r²SCAN run on (1 0 1) GaAuSe2 surface (space group P42/m, No. 84), 8.8 Å thick layer finished: conduction band minimum below the vacuum level = 3.80 eV
vdW-DF run on (10-11) In2Te3 surface (space group R-3c, No. 167), 9.2 Å thick layer finished: conduction band minimum below the vacuum level = 4.87 eV
GGA-PBEsol run on (1 0 0) Sn2BaTe3 surface (space group C2/c, No. 15), 14.0 Å thick layer finished: conduction band minimum below the vacuum level = 4.46 eV
HSEsol run on ScGeTaO6 (space group P42nm), (100) surface, 4.6 Å film finished: conduction band minimum below the vacuum level = 3.70 eV
rev-vdW-DF2 run on ordered W0.5Mo0.5Te2 (space group Cmm2, No. 35), ultrathin sheet, 1-layer slab finished: conduction band minimum below the vacuum level = 3.75 eV
HSEsol+SOC run on (1 0 0) SrB2C2 surface (space group P4/mbm, No. 127), 8.1 Å thick layer finished: conduction band minimum below the vacuum level = 3.13 eV
optB88-vdW run on (0 1 0) Ba2Se3 surface (space group P-1, No. 2), 19.6 Å thick layer finished: conduction band minimum below the vacuum level = 2.28 eV
r2SCAN+D3(BJ) run on ordered Hf0.5Zr0.5VS4 (space group C2/m, No. 12), ultrathin sheet, 2 ML finished: conduction band minimum below the vacuum level = 6.12 eV
GGA-PBEsol run on (1 0 0) ordered In0.8Al0.2As0.4Sb0.6 surface (space group Imm2, No. 44), 4.4 Å thick layer finished: conduction band minimum below the vacuum level = 3.90 eV
rev-vdW-DF2 run on (0 0 1) NaAsS2 surface (space group C2/c, No. 15), 5.5 Å thick layer finished: conduction band minimum below the vacuum level = 4.09 eV
GGA-PBEsol run on (1 0 0) ZnSe surface (space group Pmmn, No. 59), 6.0 Å thick layer finished: conduction band minimum below the vacuum level = 3.96 eV; vs measured: ZnSe (F-43m): electron affinity = 4.09 eV (300 K)
r2SCAN+D3(BJ) run on Bi2Te3 (space group R3m), sheet, 3 layers (remark: doubtful) finished: conduction band minimum below the vacuum level = 4.49 eV; vs measured: Bi2Te3 (R-3m): electron affinity = 5.2 eV
HSE run on (1 0 0) InTa2Se2S2 surface (space group Imm2, No. 44), 6.8 Å thick layer finished: conduction band minimum below the vacuum level = 4.40 eV
GGA-PBEsol run on (1 0 0) GaAs surface (space group P42/mnm, No. 136), 17.3 Å thick layer finished: conduction band minimum below the vacuum level = 4.15 eV; vs measured: GaAs (F-43m): electron affinity = 4 eV (single crystal, (100) face, photoemission yield spectroscopy)
GGA-PBEsol run on Cd2Zn3S4Se (space group Imm2), (100) surface, 3.9 Å film finished: conduction band minimum below the vacuum level = 3.58 eV
mTASK run on TeP2O6F2 (space group P-3, No. 147), ultrathin sheet, 2 ML finished: conduction band minimum below the vacuum level = 1.88 eV
BEEF-vdW run on (11-20) TlAsTe2 surface (space group R3m, No. 160), 8.3 Å thick layer finished: conduction band minimum below the vacuum level = 3.90 eV
vdW-DF2 run on InTe (space group R-3m, No. 166), ultrathin sheet, 1-layer slab finished: conduction band minimum below the vacuum level = 4.99 eV
HISS+SOC run on (1 1 0) Cu3TlSe2 surface (space group C2/m, No. 12), 11.1 Å thick layer finished: conduction band minimum below the vacuum level = 3.13 eV
GGA-PBEsol run on ceria (CeO2) (space group Fm-3m), (111) surface, 12.5 Å film finished: conduction band minimum below the vacuum level = 4.37 eV; vs measured: CeO2 (Fm-3m): electron affinity = 4 eV (from conduction band minimum versus vacuum)
r2SCAN+rVV10 run on ferrous pseudobrookite (Ti2FeO5), (0 0 1) surface, 15.0 Å thick layer finished: conduction band minimum below the vacuum level = 3.45 eV
HSE run on KNaZnO2 (space group C2/c), (010) surface, 9.6 Å film finished: conduction band minimum below the vacuum level = 0.90 eV
HSE run on B2PAs (space group I-42d), (110) surface, 11.5 Å film finished: conduction band minimum below the vacuum level = 4.91 eV
r2SCAN+rVV10 run on TaNaOCl4 (space group C2/m, No. 12), ultrathin sheet, 1-layer slab finished: conduction band minimum below the vacuum level = 4.93 eV
LDA run on CsNaZnS2 (space group C2/c), (100) surface, 10.0 Å film finished: conduction band minimum below the vacuum level = 3.29 eV
vdW-DF2 run on (1 1 0) CaPSe3 surface (space group P21/c, No. 14), 9.0 Å thick layer finished: conduction band minimum below the vacuum level = 4.96 eV
HSE run on (1 0 0) Co2SrN2 surface (space group I4/mcm, No. 140), 6.0 Å thick layer finished: conduction band minimum below the vacuum level = 2.31 eV
PBEsol+D3(BJ) run on Cs2CaCdI6 (space group P-3m1), (10-10) surface, 7.1 Å film finished: conduction band minimum below the vacuum level = 2.85 eV
r²SCAN run on (1 0 0) AgCs3F4 surface (space group Immm, No. 71), 8.1 Å thick layer finished: conduction band minimum below the vacuum level = 0.70 eV
TASK run on (0 0 1) CdBaS2 surface (space group Pnma, No. 62), 20.7 Å thick layer finished: conduction band minimum below the vacuum level = 3.38 eV
HSE06+D3 run on RhTeBr (space group P21/m, No. 11), ultrathin sheet, 4 ML finished: conduction band minimum below the vacuum level = 5.24 eV
HSE run on (1 0 0) CoFeCaC2 surface (space group I-4m2, No. 119), 6.8 Å thick layer finished: conduction band minimum below the vacuum level = 4.06 eV